DFT results

Ca2Rh (Fm-3m, no. 225) was studied in AM05, where its near-Fermi-level density of states (DOS, window half-width ≈ 0.2 eV) equals 0.792 states/eV per atom and its average electron speed at the Fermi level equals 3.894 10⁵ m/s.
Within PBEsol, Y4Rh2Co2BC (I4/mmm, no. 139) (uniaxially strained by -0.5% along [001]) is found to have a near-Fermi-level density of states (DOS, window half-width ≈ 0.2 eV) of 0.791 states/eV per atom, a spin polarisation near the Fermi level of -8.34 %, a maximum spin magnetic moment on a single atom of 0.244 μ_B, a strain-induced change in total energy of 0.472 meV per atom and a σ (uniaxial, tension positive) of -1.469 GPa.
Within PBEsol, MoCu3Al6 (P3m1, no. 156) is found to have a near-Fermi-level density of states (DOS, window half-width ≈ 0.2 eV) of 0.367 states/eV per atom.
Within SCAN+rVV10, Ta5TiGa2C2 (Amm2, no. 38) is found to have a near-Fermi-level density of states (DOS, window half-width ≈ 0.2 eV) of 0.394 states/eV per atom.
Y4SnBiS2 (P2/m, no. 10) was studied in vdW-DF3-opt2, where its near-Fermi-level density of states (DOS, window half-width ≈ 0.2 eV) equals 0.452 states/eV per atom.
Within r2SCAN, Ba2ReNiO6 (Fm-3m) is found to have a near-Fermi-level density of states (DOS, window half-width ≈ 0.2 eV) of 0.476 states/eV per atom, a spin polarisation near the Fermi level of 99.88 % and a maximum spin magnetic moment on a single atom of 1.704 μ_B. When Ba2ReNiO6 (six-layer hexagonal, P3m1) is measured, the ordered moment is 1.6 μB (for Ni, along c, neutron powder diffraction).
Within AM05, MnNi2 (Immm, no. 71) (remark: not the ground state) is found to have a near-Fermi-level density of states (DOS, window half-width ≈ 0.2 eV) of 1.649 states/eV per atom, an average electron speed at the Fermi level of 2.078 10⁵ m/s, a spin polarisation near the Fermi level of 48.85 % and a maximum spin magnetic moment on a single atom of 1.416 μ_B.
LaNiCuSi2 (P4/nmm, no. 129) (+1% equibiaxial strain in (001)) was studied in r2SCAN, where its near-Fermi-level density of states (DOS, window half-width ≈ 0.2 eV) equals 0.379 states/eV per atom, its strain-induced change in total energy equals 1.909 meV per atom and its avg. in-plane stress (+ = tension) equals 1.861 GPa.
NaCl-type GaTe was studied in PBEsol+SOC, where its near-Fermi-level density of states (DOS, window half-width ≈ 0.2 eV) equals 0.383 states/eV per atom.
Mo2CrTaN4 (P-3m1, no. 164) (with the lattice vectors of Mo2CrRuN4) was studied in PBEsol, where its near-Fermi-level density of states (DOS, window half-width ≈ 0.2 eV) equals 0.435 states/eV per atom, its VRH shear modulus G equals 245.8 GPa, its isotropic Young's modulus in the Voigt–Reuss–Hill (VRH) scheme equals 615.9 GPa, its elastic constant C11 equals 684.7 GPa, its elastic constant C12 equals 258.0 GPa and its elastic constant C13 equals 245.6 GPa.
Within PBEsol, Co6Al (R-3, no. 148) (at 3 GPa) is found to have a near-Fermi-level density of states (DOS, window half-width ≈ 0.2 eV) of 1.395 states/eV per atom, a spin polarisation near the Fermi level of -70.39 % and a maximum spin magnetic moment on a single atom of 1.523 μ_B.
S (P41212, no. 92) (at 4 GPa) was studied in LDA (remark: doubtful), where its near-Fermi-level density of states (DOS, window half-width ≈ 0.2 eV) equals 0.472 states/eV per atom.
RhCo3Ni2 (Amm2, no. 38) (-1.2% equibiaxial strain in (001)) was studied in PBEsol, where its near-Fermi-level density of states (DOS, window half-width ≈ 0.2 eV) equals 0.927 states/eV per atom, its spin polarisation near the Fermi level equals -54.57 %, its maximum spin magnetic moment on a single atom equals 1.772 μ_B, its strain-induced change in total energy equals 4.434 meV per atom and its avg. in-plane stress (+ = tension) equals -5.250 GPa.
Within r2SCAN, WTi8 (I4/mmm) (on the lattice of WMo8) is found to have a near-Fermi-level density of states (DOS, window half-width ≈ 0.2 eV) of 1.761 states/eV per atom.
Ag5NiSn2 (R3m, no. 160) was studied in PBEsol, where its near-Fermi-level density of states (DOS, window half-width ≈ 0.2 eV) equals 0.360 states/eV per atom.
Within WC, SrCuF6 (C2/m) (on the lattice of CaCuF6) is found to have a near-Fermi-level density of states (DOS, window half-width ≈ 0.2 eV) of 0.499 states/eV per atom.
MnFe2Pt2Pd (P4/mmm) (on the lattice of MnFe2Pt2Ni) was studied in revTPSS, where its near-Fermi-level density of states (DOS, window half-width ≈ 0.2 eV) equals 0.631 states/eV per atom, its spin polarisation near the Fermi level equals -41.78 % and its maximum spin magnetic moment on a single atom equals 3.623 μ_B.
Within r2SCAN+rVV10, Au5GaP (P4/mmm, no. 123) is found to have a near-Fermi-level density of states (DOS, window half-width ≈ 0.2 eV) of 0.323 states/eV per atom.
Within rev-vdW-DF2+SOC, VSnS2Se2 (P-3m1) is found to have a near-Fermi-level density of states (DOS, window half-width ≈ 0.2 eV) of 0.297 states/eV per atom, a maximum spin magnetic moment on a single atom of 1.147 μ_B and a largest magnitude of the atomic orbital moment μL of 0.012 μ_B.
Within optPBE-vdW, BaIrRhO6 (P312, no. 149) (remark: doubtful: the average over energy may be far from the value at the Fermi level itself, and can even change the other way) is found to have a near-Fermi-level density of states (DOS, window half-width ≈ 0.2 eV) of 0.704 states/eV per atom.
Within r2SCAN, Ir5Zn3 (Cmmm, no. 65) is found to have a near-Fermi-level density of states (DOS, window half-width ≈ 0.2 eV) of 0.942 states/eV per atom.
MoReTe4 (P-6m2, no. 187) was studied in LDA, where its near-Fermi-level density of states (DOS, window half-width ≈ 0.2 eV) equals 0.603 states/eV per atom.
Ti2W2Cu3 (P3m1, no. 156) was studied in HISS, where its near-Fermi-level density of states (DOS, window half-width ≈ 0.2 eV) equals 0.494 states/eV per atom.
D022 VPt3 (+1.5% equibiaxial strain in (100)) was studied in r2SCAN, where its near-Fermi-level density of states (DOS, window half-width ≈ 0.2 eV) equals 0.763 states/eV per atom, its average electron speed at the Fermi level equals 4.014 10⁵ m/s, its spin polarisation near the Fermi level equals 42.84 %, its maximum spin magnetic moment on a single atom equals 1.320 μ_B, its strain-induced change in total energy equals 6.601 meV per atom and its avg. in-plane stress (+ = tension) equals 4.690 GPa. Measurements on unstrained VPt3 (phase not stated) find an ordered moment of 1 μB (for V, 1.7 K, atomically ordered).
Within r2SCAN-L, TiCu7 (Fm-3m, no. 225) is found to have a near-Fermi-level density of states (DOS, window half-width ≈ 0.2 eV) of 0.696 states/eV per atom, a spin polarisation near the Fermi level of 57.82 % and a maximum spin magnetic moment on a single atom of 0.570 μ_B.
In5N2Sb3 (Imm2, no. 44) was studied in r2SCAN, where its near-Fermi-level density of states (DOS, window half-width ≈ 0.2 eV) equals 0.118 states/eV per atom.
Within LDA, Pt7Ag (Fm-3m, no. 225) (remark: doubtful) is found to have a near-Fermi-level density of states (DOS, window half-width ≈ 0.2 eV) of 1.286 states/eV per atom.
Zr2Ag2Ga3Sn (Fmmm) was studied in PBEsol, where its near-Fermi-level density of states (DOS, window half-width ≈ 0.2 eV) equals 0.376 states/eV per atom, its VRH shear modulus G equals 55.28 GPa, its isotropic Young's modulus in the Voigt–Reuss–Hill (VRH) scheme equals 142.6 GPa, its Poisson's ratio (Voigt–Reuss–Hill average) equals 0.290, its longitudinal wave velocity of the polycrystalline aggregate equals 4.720 km/s and its transverse elastic wave velocity in the polycrystal equals 2.567 km/s.
InBiS2 (R-3m) was studied in LDA (VWN), where its near-Fermi-level density of states (DOS, window half-width ≈ 0.2 eV) equals 0.144 states/eV per atom.
CaAgAs (P-6m2) was studied in PBEsol, where its near-Fermi-level density of states (DOS, window half-width ≈ 0.2 eV) equals 0.156 states/eV per atom.
Ir4B (R-3m) was studied in r2SCAN, where its near-Fermi-level density of states (DOS, window half-width ≈ 0.2 eV) equals 0.881 states/eV per atom.
TiNb4Pt3 (Cmmm) was studied in r2SCAN, where its near-Fermi-level density of states (DOS, window half-width ≈ 0.2 eV) equals 0.846 states/eV per atom.